First-principles data

When Si2H6(ads) → SiH3SiH2(ads) + H(ads) on MoSi2(112) (tetragonal, Si termination, O precoverage 12.1 nm⁻²) (1.24 nm² cell) is calculated with RPBE//rev-vdW-DF2 (remark: the layer has a lower arrangement that the search missed; the surface itself rearranges; may include a further rebuilding of the surface), the transition-state energy relative to the gas-phase reactant is 1.29 eV.

When the reaction Mo((CH3)3CN)2(N(CH3)2)2* → Mo((CH3)3CN)(N(CH3)2)2* + (CH3)3CN* on Mo(110) precovered with 3.4 C2H5 per nm² (1.75 nm² cell) is calculated with RPBE//rev-vdW-DF2, the transition-state energy relative to the gas-phase reactant is 3.57 eV and the ΔETS relative to the clean surface (gas-phase reference for both) is 3.80 eV.

When AlH(CH3)2(ads) → AlH(CH3)(ads) + CH3(ads) on θ-CuAl2(001) (Al-terminated, Cu precoverage 21.9 nm⁻²) (1.46 nm² cell) is calculated with optB88-vdW//rev-vdW-DF2 (remark: the same calculation in rev-vdW-DF2 missed its lab check on clean surfaces' barriers; the layer has a lower arrangement that the search missed; the surface itself rearranges; counts from the reactant's rearranged layer; the top may be too high, as its layer is in a higher form than the reactant's; the layer is metastable; the top lies below the separated reactants or products), the transition-state energy relative to the gas-phase reactant is -1.55 eV and the ΔETS relative to the clean surface (gas-phase reference for both) is -0.20 eV.

We ran RPBE//rev-vdW-DF2 on Al–I bond scission in Al(Me-amd)I2* yielding Al(Me-amd)I* + I* on the Al/Co termination of CoAl(110) (Me-amd: N,N'-dimethylacetamidinate) and found that its transition-state energy relative to the gas-phase reactant is -1.60 eV.

When Al(CH3)2Cl(ads) → Al(CH3)Cl(ads) + CH3(ads) on Co(0001) is calculated with RPBE//rev-vdW-DF2 (remark: it probably has a faster way to split; only an estimate, as no saddle converged; a reactant or product has no intact minimum), the transition-state energy relative to the gas-phase reactant is 0.74 eV.

We ran rev-vdW-DF2 on the reaction Rh(acac)(cod)* → Rh(cod)* + acac* on Rh(111) precovered with 10.2 H per nm² (1.57 nm² cell, acac: acetylacetonate, cod: 1,5-cyclooctadiene) (remark: this method missed its lab check on clean surfaces' barriers; any barrier to entering the layer is left out; DFT didn't follow the whole path) and found that its transition-state energy relative to the gas-phase reactant is -1.97 eV.

When the reaction AlHI2* → AlHI* + I* on Al/Rh-terminated RhAl(110) is calculated with RPBE//rev-vdW-DF2, the transition-state energy relative to the gas-phase reactant is -1.73 eV.

We ran RPBE//rev-vdW-DF2 on the reaction Si(CH3)3(N(C(CH3)(NCH(CH3)2))(CH(CH3)2))* → Si(CH3)2(N(C(CH3)(NCH(CH3)2))(CH(CH3)2))* + CH3* on Cu(111) (remark: the surface itself rearranges) and found that its transition-state energy relative to the gas-phase reactant is 3.41 eV.